GeN2OSi [P1, #1], 71% unlike-species pairs, P1 ordering
functional: PBEsol
mean atomic volume: 12.9 Å3/atom